Calculated properties

At the DFT-PBEsol level, GaAl6N7 (space group R3m) (+1% biaxial strain in the (0001) plane) shows a hole mass (harmonic mean over directions) of 0.737 m_e, an energy relative to the unstrained cell of 3.055 meV/atom and a mean in-plane stress, positive in tension of 4.681 GPa. At the mBJ level, Sr2BiNbO6 (space group I4/m) (at 7.5 GPa) shows a hole mass (harmonic mean over directions) of 0.432 m_e. At the DFT-PBEsol level, rhombohedral Li1 O1 S1 Sb1 (space group No. 160) shows a hole mass (harmonic mean over directions) of 0.657 m_e. At the DFT-PBEsol level, tetragonal F2 Hf1 N2 Ti1 (space group No. 115) (remark: doubtful) shows a hole mass (harmonic mean over directions) of 1.420 m_e. According to WC, orthorhombic Ge1 O4 Ti1 (space group No. 47) (uniaxial strain ∥ [100]: -2%) has a hole mass (harmonic mean over directions) of 1.981 m_e. According to DFT-PBE, triclinic Ge1 In1 O7 Si1 Y1 (space group No. 1) ((001)-plane biaxial strain: -1%) (remark: doubtful) has a hole mass (harmonic mean over directions) of 1.918 m_e. According to GFN1-xTB (tight binding), rhombohedral Ge7 Si6 Sn1 (space group No. 146) (biaxially strained by +1.6% in the (0001) plane, cell otherwise fixed) (remark: doubtful: the result may have an error that comes from the set-up or the analysis) has a hole mass (harmonic mean over directions) of 0.196 m_e. At the DFT-r2SCAN level, příbramite (copper antimony diselenide) ((001)-plane biaxial strain: -1.5%) shows a hole mass (harmonic mean over directions) of 1.053 m_e, an energy relative to the unstrained cell of 3.153 meV/atom and a mean in-plane stress, positive in tension of -1.324 GPa.